the gas-phase reaction Sb(NiPr2)3 → Sb(NHiPr)(NiPr2)2 + propene was studied in r²SCAN-D4//PBE0-D3(BJ) (remark: not checked against measurements), where its activation enthalpy at 298 K (one step) equals 251.2 kJ/mol.

Within PBE0-D3(BJ)/SMD//B3LYP-D4 with no outer waters, the aqueous equilibrium [Fe(H2O)6]³⁺ + SO3²⁻ ⇌ [Fe(SO3)(H2O)5]⁺ + H2O (ligand, in any protonation state: sulfite) (remark: the same calculation in ωB97M-V/SMD missed its lab check; the method's mean absolute error on like measurements is 8.8 log units) is found to have a log10 of the binding constant at 25 °C of 30.8.

Within r²SCAN+rVV10, P42/nmc tetragonal ZrO₂, Ba on 6.25% of cation sites, compensating O vacancies on 3.12% of O sites (epitaxial constraint: polar phase (111), biaxial strain +2%, orientation of lowest energy for this phase, 1 SQS, Zr₃₀Ba₂O₆₂) (remark: not checked against measurements; the tetragonal cell is distorted, and is tetragonal only on average) is found to have a mean optical permittivity of 5.00.

hydrogen interstitial (H_i) in amorphous Ga-Zn oxide with Ga:Zn = 5:1 (site average) was studied in HSE06 (relaxed in HSE06) + transition-state theory with r²SCAN prefactors (remark: a learned potential made the glass; not checked against measurements), where its log10 of the lowest-barrier hop's rate per second (charge -1, from H on metal to a hydroxyl, at 100 °C) equals -3.0, its log10 of the lowest-barrier hop's rate per second (charge -1, from H on metal to a hydroxyl, at 250 °C) equals 1.6 and its log10 of the lowest-barrier hop's rate per second (charge -1, from H on metal to a hydroxyl, at 400 °C) equals 4.3.

Interstitial Si in Ti5Si3 (P63/mcm) (in an open site, not as a dumbbell, lowest such form found) was studied in PBEsol + dilute-defect thermodynamics (remark: not checked against measurements), where its effective (Arrhenius) formation energy at 300 °C (stoichiometric crystal) equals 1.45 eV, its effective (Arrhenius) formation energy at 300 °C (0.2 at.% excess Si) equals 0.00 eV and its effective (Arrhenius) formation energy at 300 °C (0.2 at.% excess Ti) equals 2.35 eV.

A Si atom (in C4H11O2Si; bonded to 2 O and C, and to O of the surface) of the adsorbed product of the step O-Si(nPr)(OMe)2* + H2O → O-Si(nPr)(OH)(OMe)* + MeOH (earlier: Si(nPr)(OMe)3 binds at O-H and loses OMe as MeOH) on amorphous SiO₂ with a surface OH density of 4.1 nm⁻² (θ = 0.69 nm⁻²) was studied in HSE06 ΔSCF on r²SCAN+rVV10 geometries (remark: its lab check passed, but had no case like this; one small patch, and a learned potential made the glass; the surface is metastable, as it has a lower form; the product may have lower forms), where its core-level Si 2p3/2 binding energy (from the vacuum level of the adsorbate-free surface, calibrated to one measured line) equals 107.53 eV and its core-level Si 2p3/2 binding-energy shift (relative to the substrate's own line) equals -1.38 eV.

a free pair of neutral helium and niobium atoms (lowest-energy electronic solution found, vs. two non-interacting atoms) was studied in scalar-relativistic ωB97M-V (remark: not checked against measurements), where its interaction energy (0.07 Å apart) equals 9747.0 eV, its interaction energy (0.1 Å apart) equals 5696.3 eV, its interaction energy (0.125 Å apart) equals 3946.4 eV, its interaction energy (0.15 Å apart) equals 2859.6 eV, its interaction energy (0.2 Å apart) equals 1662.0 eV and its interaction energy (0.25 Å apart) equals 1074.4 eV.

Within HSE, a near-interface C dangling bond with three Si back-bonds at Al₂O₃/4H-SiC(0001) (0.9 Å into the 4H-SiC from interface 2, the C face, (000-1), of 4H-SiC against Al2O3, total charge +1, reaction: among the atoms of C-H + H in a bond of the channel, a step that breaks C-Si, C-H and Al-H and forms C-H and C-Al) (remark: one path at one site in one model; a more direct path may be much lower; the reactants have a lower arrangement; this method missed its lab check) is found to have a forward barrier of 1.62 eV.

amidinate ligand loss Al(Me-amd)(C₂H₅)* → Al(C₂H₅)* + Me-amd* on mixed Al/Ni-terminated NiAl(110) (Me-amd: N,N'-dimethylacetamidinate) was studied in rev-vdW-DF2 (remark: DFT didn't follow the whole path), where its Al-N distance in the transition state (breaking bond) equals 3.62 Å, its magnitude of the transition state's imaginary frequency (rigid slab) equals 10 cm-1, its net Bader charge on the adsorbate in the transition state equals -0.01 e and its zero-point correction to the forward barrier equals 0.00 eV.

an adsorbed Ca atom on the Al termination of I4/mmm Al₄Ca(112) (non-reconstructed surface, lowest-γ termination) was studied in PBEsol + transition-state theory with r²SCAN vibrations (remark: the same calculation in r2SCAN missed its lab check on pure metals' adatoms), where its log10 of the defect's own diffusion coefficient in cm²/s at 300 °C (along [-110]) equals -7.9, its log10 of the surface mass-transport diffusivity δD in cm³/s at 100 °C (along [-110], stoichiometric crystal) equals -32.2, its log10 of the surface mass-transport diffusivity δD in cm³/s at 300 °C (along [-110], stoichiometric crystal) equals -23.7 and its log10 of the surface mass-transport diffusivity δD in cm³/s at 400 °C (along [-110], stoichiometric crystal) equals -21.3.

a free-standing (110) film of 8 cation layers cut from monoclinic (P21/c) HfO2 (with 2 H2O taken up on each face per 38 Å² cell) was studied in r²SCAN+rVV10 (remark: not checked against measurements), where its mean cation Bader charge in cation layer 1 (counted from the surface, mean of both faces) equals 2.64 e, its mean cation Bader charge in cation layer 2 (counted from the surface, mean of both faces) equals 2.66 e, its mean cation Bader charge in cation layer 3 (counted from the surface, mean of both faces) equals 2.65 e and its mean cation Bader charge in cation layer 4 (counted from the surface, mean of both faces) equals 2.65 e.

Within r²SCAN, oxygen vacancy near the interface of (0001)-oriented GaN with Al₂O₃ (0.8 Å into the amorphous Al2O3 from interface 1, the Ga face, (0001), of GaN against Al2O3, total charge 0, reaction: the O vacancy + H2 → 2 H on its cations) (remark: one path at one site in one model; not checked against measurements) is found to have an energy of the initial state relative to the neutral site alone and H2 in the gas of 0.74 eV, an energy of the transition state relative to the neutral site alone and H2 in the gas of 2.00 eV and an energy of the final state relative to the neutral site alone and H2 in the gas of -0.17 eV.

Within r²SCAN+rVV10, ferroelectric orthorhombic (Pca2_1) ZrO₂ with 3.12% uncompensated oxygen vacancies (per O site) (film orientation: (111), biaxial strain: 0%, cell: Zr₃₂O₆₂) (remark: not checked against measurements) is found to have a calculated band gap (counting any defect levels) of 1.60 eV.

gaseous Mo(acac)2 (name: bis(acetylacetonato)molybdenum) was studied in r²SCAN-D4//ωB97X-D3(BJ) (remark: not checked against measurements; an electronic state is unsure), where its vertical ionization energy equals 6.34 eV.

the aqueous cleavage of the Sc-N bond of Sc(OH)2(H2O)-NHSc(OH)2(H2O) (a cluster model of ScN) by HF with H3O⁺ (3 further explicit waters, etchant at 1 mol/L, its parts already together, a path on which the metal first binds the new group) was studied in PBE0-D3(BJ)/SMD//B3LYP-D4 (remark: this method missed its lab check; includes the metal's uptake of water; the metal may hold too few waters; forms with a further bridge, which can be much lower, were left out), where its Gibbs energy of the reactant complex relative to the separated reactants (25 °C) equals -135.8 kJ/mol, its Gibbs energy of the first transition state relative to the separated reactants (Sc-F forms, 25 °C) equals -100.5 kJ/mol, its Gibbs energy of the intermediate relative to the separated reactants (with the bond whole and a new group other than water on the metal, 25 °C) equals -163.1 kJ/mol and its Gibbs energy of the product complex relative to the separated reactants (25 °C) equals -197.1 kJ/mol.

Slip by 1/6[11-2] on (111) in TiAl (P4/mmm) was studied in r²SCAN, where its slip vector length equals 1.647 Å.

oxygen vacancy (V_O) close to the interface between amorphous Al₂O₃ and amorphous InGaZnO₄ (2.0 Å into the amorphous Al2O3 from interface 2, total charge +2, reaction: H in the O vacancy + H on a nearby anion → the vacancy + H2) was studied in r²SCAN + harmonic transition-state theory (remark: one path at one site in one model; may include a change elsewhere in the stack; an end point may not be fully relaxed; only H's modes are counted, with one too many at the saddle; no tunnelling; not checked against measurements), where its kinetic isotope effect on the reverse rate, hydrogen over deuterium (at 125 °C) equals 1.0 and its kinetic isotope effect on the reverse rate, hydrogen over deuterium (at 400 °C) equals 1.2.

Within rev-vdW-DF2//r²SCAN+rVV10, the reaction Hf(NMe2)4 → Hf(NMe2)3* + NMe2* (Hf(NMe2)4 = tetrakis(dimethylamido)hafnium) at a full inhibitor layer of acetylacetone (enol) (bound by Hacac → C5H7O2* + ½ H2; 2.7 per nm²), less one molecule per cell, on bare Co(0001) (1.47 nm² cell) (remark: not checked against measurements; the inhibitors move aside, over an unknown barrier) is found to have a reaction energy (from the separated reactants to the adsorbed products) of -0.67 eV.

An O atom (bonded to 3 In; 1.78 Å from the defect) at interstitial H (charge +1; as a hydroxyl; nearest metals Zn at 2.3 Å, Zn at 2.4 Å, Zn at 2.8 Å, In at 2.9 Å and Zn at 2.9 Å) in a-In–Ga–Zn–O with cation ratio In:Ga:Zn = 4:2:3 was studied in LAK on r²SCAN geometries (remark: such values missed their lab check; a learned potential made the glass), where its quadrupole coupling C_Q of ¹⁷O equals 2.65 MHz.

the reaction of adsorbed Rh(CH₂CHCH₂) with adsorbed H to give adsorbed Rh and adsorbed CH₃CHCH₂ on Al/Rh-terminated RhAl(110) was studied in harmonic transition-state theory on r²SCAN+rVV10//rev-vdW-DF2 (remark: the same calculation in rev-vdW-DF2 missed its lab check on barriers; the saddle is only one stage's, and another may be higher; DFT didn't follow the whole path), where its log10 of the forward rate constant in s⁻¹ (200 °C, per site at unit coverages) equals 3.5, its log10 of the forward rate constant in s⁻¹ (300 °C, per site at unit coverages) equals 5.2, its log10 of the forward rate constant in s⁻¹ (400 °C, per site at unit coverages) equals 6.3 and its log10 of the backward rate constant in s⁻¹ (300 °C, per site at unit coverages) equals 10.3.

one Ru atom adsorbed on two W monolayers grown pseudomorphically on Mo(110) was studied in RPBE (remark: not checked against measurements; the added element's arrangement is assumed), where its hopping diffusion barrier in the easiest direction equals 0.814 eV.

Within rev-vdW-DF2, Rh(acac)3* → Rh(acac)2* + acac* on H-precovered Rh(111) (7.6 H/nm²) (1.57 nm² cell, acac: acetylacetonate) (remark: this method missed its lab check on clean surfaces' barriers; no saddle, and the path may rise further) is found to have an energy of the proposed path's top above the adsorbed reactant of 1.26 eV.

Within GGA-PBEsol, the band of the Al-N stretch of N bonded to Al and two C (mixed with the motion of the slab's own bonds; one mode per cell) at the reacting site after the step SiMe3(NMe2) → SiMe3* + NMe2* on clean (0001) face of α-phase Al₂O₃ (supercell cross-section 1.4 nm²) (remark: not checked against measurements; the product may have lower forms) is found to have an infrared intensity (per cell, field normal to the surface) of 9.3 km/mol.

the reaction HOCl + Si(OH)₂(GeH₃)₂ → HCl + Si(OH)₂(GeH₃)(OGeH₃) in aqueous solution (1 M in pure H2O, no dissociation, no explicit solvent waters) was studied in ωB97M-V/SMD//B3LYP-D4 (remark: checked against only a few measurements), where its Gibbs energy of reaction at 25 °C equals -385.3 kJ/mol and its electronic energy of reaction equals -390.2 kJ/mol.

Within PBE0-D3(BJ)//ωB97X-D3(BJ), the gas-phase dissociative ionization e⁻ + LaMeCl2 → LaMeCl + Cl⁺ + 2 e⁻ (remark: not checked against measurements) is found to have a thermochemical threshold energy at 0 K of 18.19 eV.

A free-standing 0.77 nm thick (100) film of iridium (Fm-3m, cubic) (thickness of 4 atomic planes) was studied in r²SCAN, where its relaxed interlayer spacing (layers 1 and 2 from the top) equals 1.821 Å, its relaxed interlayer spacing (layers 2 and 3 from the top) equals 1.972 Å and its relaxed interlayer spacing (layers 3 and 4 from the top) equals 1.821 Å.

the reaction TiCpN* → Ti(Cp)* + N* on N/Ti-terminated TiN(100) was studied in optB88-vdW//rev-vdW-DF2 (remark: the same calculation in rev-vdW-DF2 missed its lab check), where its activation barrier from the adsorbed reactant equals 3.01 eV.

the gas-phase dissociative electron attachment e⁻ + TiPhCl3 → TiCl3 + Ph⁻ was studied in r²SCAN-D4//ωB97X-D3(BJ) (remark: not checked against measurements), where its thermochemical threshold energy at 0 K equals 1.86 eV.

Y on Li's site in ferroelectric LiTaO3 (R3c) (in the growth that favours it most, with chemical potentials relative to the elements of -3.74 eV for Y and -1.49 eV for Li) was studied in r²SCAN with HSE06 band edges (remark: not checked against measurements), where its formation energy with Fermi level at valence band top (charge +2) equals -7.41 eV and its formation energy with Fermi level in mid gap equals -1.97 eV.

gaseous Zr(tBu)Cl3 (name: (tert-butyl)trichlorozirconium) was studied in ωB97X-D3(BJ), where its Hirshfeld charge on the Zr atom equals 0.61 e, its Hirshfeld charge on the tert-butyl ligand equals -0.03 e and its Hirshfeld charge on each Cl atom equals -0.19 e.

The etch step (*Si)SiH2F → *SiH + SiHF(g) (SiHF leaving) on (111) surface of silicon with one H atop every top-layer Si atom (1.15 nm^2 surface supercell) was studied in rev-vdW-DF2//r²SCAN+rVV10 (remark: r2SCAN+rVV10 missed its lab check on desorption), where its reaction energy (to the separated products) equals 2.25 eV.

An O atom (bonded to 1 In, 2 Ga and 1 Zn; 2.57 Å from the defect) at interstitial H (charge -1; as H on metal; nearest metals Zn at 1.6 Å, Zn at 1.7 Å, Ga at 2.5 Å, Ga at 2.8 Å and In at 3.5 Å) in amorphous InGaZnO4 was studied in HSE06 on r²SCAN geometries (remark: such values missed their lab check; a learned potential made the glass; usually not the lowest form at this charge; includes a lasting rearrangement of the glass), where its quadrupole coupling C_Q of ¹⁷O equals 2.81 MHz.